DFT results

Task: estimate the MACE-MPA-0 (machine-learned potential) result for the (010) surface of LuNi (Pnma) (4.0 Å film).
Answer: surface energy σ 1.2 J/m2

Q: What does HISS+SOC give for Ca4SnP(101) surface (P4/mmm) (16.4 Å film) (remark: doubtful: it includes the strain energy of another functional's geometry)?
A: The surface energy σ is 0.5 J/m2.

Q: What does DFT (r2SCAN) give for ordered Ba0.5Ca0.5(100) surface (P4/nmm) (14.0 Å film)?
A: The surface energy σ is 0.4 J/m2.

Q: What does DFT-LDA give for the (11-20) surface of Ge5SSe3Te (R3m) (4.0 Å film) (remark: doubtful: it includes the strain energy of another functional's geometry)?
A: The surface energy σ is 0.4 J/m2.

Q: What does r2SCAN+D3(BJ) give for AgCd2GaO4(100) surface (I-42m) (10.2 Å film) (remark: doubtful: it includes the strain energy of another functional's geometry)?
A: The surface energy σ is 1.4 J/m2.

Task: estimate the DFT (r2SCAN) result for SrMoF6(110) surface (I4/m) (4.3 Å film) (remark: doubtful: it includes the strain energy of another functional's geometry).
Answer: surface energy σ 0.3 J/m2

Q: What does mBEEF give for Cd5S3SeTe(100) surface (Imm2) (8.5 Å film) (remark: doubtful: it includes the strain energy of another functional's geometry)?
A: The surface energy σ is 0.3 J/m2.

Task: estimate the DFT (PBEsol) result for SrRuRhP2(100) surface (I-4m2) (7.9 Å film).
Answer: surface energy σ 1.6 J/m2